Computed values

Q: What does rev-vdW-DF2 give for Ru(CH2CHCHCH2)* + O* → Ru* + CH2CHCHCH2O* on Ru(10-11) (remark: this method puts whole depositions too far uphill)?
A: The reaction energy with each species adsorbed separately is 0.66 eV.

Q: What does r²SCAN+rVV10 give for the reaction O-H* + Mo(cht)(CO)3 → O-Mo(CO)3(cht·H)* (Mo(cht)(CO)3 = tricarbonyl(cycloheptatriene)molybdenum) on a-SiO2 with a surface OH coverage of 4.1 per nm² (lateral cell area: 1.45 nm²) (remark: not checked against measurements; one patch of a glass that a learned potential made; the slab has a lower form)?
A: The ΔE_rxn (separated reactants → adsorbed products) is -1.12 eV.

Q: What does r²SCAN+rVV10//rev-vdW-DF2 give for the reaction Al(CH3CH(CH2)CH3)2(CH2CHCH2)* → Al(CH3CH(CH2)CH3)(CH2CHCH2)* + CH3CH(CH2)CH3* on Al/Rh-terminated RhAl(110) (remark: this method puts whole depositions too far uphill; a bond is so stretched that an adsorbate may be little more than its pieces)?
A: The reaction energy with each species adsorbed separately is -0.03 eV.

Q: What does rev-vdW-DF2//r²SCAN+rVV10 give for the reaction MoO2Br2 → MoO2Br2* (between the inhibitors) at a full inhibitor layer of bis(dimethylamino)dimethylsilane (bound by SiMe2(NMe2)2 → SiC6H17N2* + ½ H2; 2.0 per nm²) on clean molybdenum (110) surface (lateral cell area: 1.54 nm²) (remark: not checked against measurements; the inhibitors move aside, over an unknown barrier)?
A: The ΔE_rxn (separated reactants → adsorbed products) is -4.00 eV.

Q: What does rev-vdW-DF2 on r²SCAN+rVV10 geometries give for the reaction Si-O + NH3 → Si-NH2 + H-O of one molecule with one Si-O bond in Al2SiO5 with an amorphous structure (local geometry of one site picked for a low-energy final state: 1.6 Å bond from the attacked Si (4 O ligands) to the leaving O (bound to 1 Si and 1 Al, 156° apart)) (remark: the same calculation in r2SCAN+rVV10 missed its lab check on reaction energies; a learned potential made the glass; other bonds change too; the search is unsure in glasses with a metal)?
A: The Δ_rE relative to the infinitely separated molecule and glass, negative if exoergic is -0.60 eV.

Task: estimate the rev-vdW-DF2 result for Si2Cl6* → SiCl2SiCl3* + Cl* on O-precovered, Si-terminated tetragonal MoSi2(112) (9.7 O/nm²) (simulation cell of 1.24 nm² in the surface plane) (remark: not checked against measurements; the surface itself rearranges; the layer rearranges into a lower form than its reference; the layer has a lower arrangement that the search missed; the search may have missed a lower arrangement of the layer; may include a further rebuilding of the surface).
Answer: reaction energy with each species adsorbed separately -1.17 eV

Task: estimate the RPBE//rev-vdW-DF2 result for the H-transfer step from adsorbed Cu(C2H5) to the Cu(111) surface, Cu(C2H5)* → Cu(C2H4)* + H* (remark: this method puts whole depositions too far uphill).
Answer: reaction energy with each species adsorbed separately -0.05 eV

Task: estimate the r²SCAN+rVV10//rev-vdW-DF2 result for the dissociative step AlCl → Al + Cl with all species adsorbed on Al/Ir-terminated IrAl(110) (remark: this method puts whole depositions too far uphill).
Answer: reaction energy with each species adsorbed separately 1.14 eV

Q: What does RPBE//r²SCAN+rVV10 give for the reaction BH3(g) → BH2* + H* (dissociative adsorption; BH2 goes to the Ge atom and H to the Si atom) at the two atoms of one dimer (bare Ge and bare Si) on clean Ge(001)-2x1 (2.56 nm² slab cell) (remark: not checked against measurements; other bonds change too)?
A: The reaction energy from separated reactants to product is -1.30 eV.

Task: estimate the RPBE//rev-vdW-DF2 result for the step in which adsorbed CH2CH and adsorbed O react to give adsorbed C2H2 and adsorbed OH on Pt(111) (remark: not checked against measurements).
Answer: reaction energy with each species adsorbed separately 0.00 eV

Task: estimate the HSE06-D3(BJ)//r²SCAN+rVV10 result for the reaction O-H* + Ru(EtCp)(NC4H4) → O-Ru(EtCp)* + pyrrole (Ru(EtCp)(NC4H4) = (ethylcyclopentadienyl)(pyrrolyl)ruthenium) on hydroxylated m-ZrO2(-111) with 4.5 bridging OH/nm² (lateral cell area: 1.33 nm²) (remark: not checked against measurements).
Answer: ΔE_rxn (separated reactants → adsorbed products) -1.32 eV, reaction energy including product desorption, relative to the separated reactants -0.08 eV, ΔE_r for non-interacting reactants going to non-interacting products, with the surface annealed -0.19 eV and energy required to desorb the gaseous product 1.24 eV

Task: estimate the rev-vdW-DF2 result for the H-transfer step from adsorbed CHCHCHCHCH to the Ir(111) surface, CHCHCHCHCH* → CHCHCHCHC* + H* (remark: not checked against measurements).
Answer: reaction energy with each species adsorbed separately -0.27 eV

Q: What does RPBE//rev-vdW-DF2 give for the reaction Al(N(CH3)2)Cl* → Al(N(CH3)2)* + Cl* on Al-terminated θ-CuAl2(001) (remark: this method puts whole depositions too far uphill)?
A: The reaction energy with each species adsorbed separately is 0.49 eV.

Task: estimate the optB88-vdW//r²SCAN+rVV10 result for the reaction BuSH → SBu* + H* (by S-H scission, opening one of the surface's Si-N bonds; BuSH = butanethiol) on amorphous Si3N4 surface with 4.3 F atoms and 4.3 NH groups per nm² (lateral cell area: 1.16 nm²) (remark: not checked against measurements; its edge-sharing tetrahedra may be unusually reactive; one patch of a glass that a learned potential made; the slab has a lower form).
Answer: ΔE_rxn (separated reactants → adsorbed products) -0.78 eV

Task: estimate the rev-vdW-DF2//r²SCAN+rVV10 result for the reaction O-H* + GaMe3 → O-GaMe2* + CH4 (GaMe3 = trimethylgallium) at a full inhibitor layer of aniline (bound by aniline + OH* → C6H6N* + H2O; 4.5 per nm²), less one molecule per cell, on a-Al2O3 with a surface OH coverage of 7.2 per nm² (lateral cell area: 1.11 nm²) (remark: not checked against measurements; one patch of a glass that a learned potential made; the slab has a lower form).
Answer: ΔE_rxn (separated reactants → adsorbed products) -0.94 eV and reaction energy including product desorption, relative to the separated reactants -0.77 eV

Task: estimate the rev-vdW-DF2//r²SCAN+rVV10 result for the reaction SiH2Cl2 → SiH2Cl* + Cl* (dissociative adsorption) on pristine Rh(111) surface (0.99 nm² slab cell) (remark: not checked against measurements; its electronic state is in doubt; other bonds change too; r2SCAN+rVV10's magnetism here may be an artefact).
Answer: reaction energy from separated reactants to product -2.68 eV

Q: What does r²SCAN+rVV10 give for the reaction AsH2C(CH3)3(g) → AsHC(CH3)3* + H* (dissociative adsorption) at two neighbouring rebonded atoms at a step's foot (bare Si and bare Si) on clean Si(001)-2×1 with rebonded SB steps (4.73 nm² cell) (remark: not checked against measurements; a structure isn't fully relaxed; the steps were kept buckled, though a level form with spins is lower in some methods)?
A: The reaction energy from separated reactants to product is -2.81 eV.

Task: estimate the rev-vdW-DF2 result for the surface step NH3* + Cl* ⟶ NH2* + HCl* on C54-type TiSi2(111) terminated by Si (remark: not checked against measurements).
Answer: reaction energy with each species adsorbed separately 0.71 eV

Task: estimate the rev-vdW-DF2 result for ligand dissociation (Al(N(CH3)2)3Br* → Al(N(CH3)2)2Br* + N(CH3)2*) on the Al termination of Al3Ta(110) (remark: this method puts whole depositions too far uphill).
Answer: reaction energy with each species adsorbed separately -1.05 eV

Task: estimate the HSE06-D3(BJ)//r²SCAN+rVV10 result for the reaction Zn (adatom) + In (top layer) → Zn (top layer) + In (adatom) (an adatom's exchange into the top layer) on clean InN(10-10) (1.61 nm² cell) (remark: not checked against measurements).
Answer: Δ_rE -0.65 eV

Q: What does optB88-vdW//rev-vdW-DF2 give for the Co(PF2)(PF3)2* fragmentation step giving Co(PF3)2* + PF2* on a CoAl(110) slab with an Al/Co mixed termination (remark: this method puts whole depositions too far uphill; the program warned about an electronic state)?
A: The reaction energy with each species adsorbed separately is 0.02 eV.

Q: What does optB88-vdW//r²SCAN+rVV10 give for the reaction MoCl5 → MoCl4* + Cl* at a full inhibitor layer of trimethoxy(phenyl)silane (bound by SiPh(OMe)3 → SiC9H13O3* + ½ H2; 1.3 per nm²), less one molecule per cell, on clean tungsten (110) surface (lateral cell area: 1.48 nm²) (remark: not checked against measurements; other bonds change too)?
A: The ΔE_rxn (separated reactants → adsorbed products) is -6.12 eV.

Task: estimate the r²SCAN+rVV10//rev-vdW-DF2 result for the surface reaction Ti(NH2)Br4_ads → Ti(NH2)Br3_ads + Br_ads on TiN(100), N/Ti termination (remark: this method puts whole depositions too far uphill).
Answer: reaction energy with each species adsorbed separately -0.97 eV